{"formula": "bilayer of GaSe-type GaInS2 (S-Ga-In-S from the bottom) on GaSe midway between AbbA BccB and AbbA CaaC stacking", "case": "site order bottom to top, uppercase = anion, coherently strained layers", "xc": "optB86b-vdW", "remark": "not checked against measurements; sensitive to the choice of valence shells", "stacking energy relative to AbbA BccB [meV per unit cell]": 16.60, "vertical distance between the nearest atomic planes of adjacent layers [Å]": 3.253}
{"formula": "bilayer GaSe with parallel layers in the AbbA AbbA stacking", "case": "ε_biaxial = -2%, registry given bottom first, anions in caps", "xc": "HSE06-D3(BJ) on r2SCAN+rVV10 geometries", "remark": "not checked against measurements; sensitive to the layer spacing, which this method didn't relax", "stacking energy relative to AbbA BccB [meV per unit cell]": 98.39}